First-principles data

## 4H-SiC, fluorine at an interstitial site (Fᵢ), 4H polytype, +1 charge state, defect concentration 1×10²⁰ cm⁻³, free-carrier scattering neglected, RTA at 300 K
PBEsol (partly with r2SCAN force constants) + T-matrix and Boltzmann transport results
remark: the same calculation in r2SCAN missed its lab check on dopants that give free carriers; the defect's scattering is probably a little low; rough, as an atom is too loosely held to be harmonic
phonon frequency at 50% thermal conductivity accumulation: 3.9 THz
cutoff phonon mean free path for 50% accumulation of κ_lat: 930 nm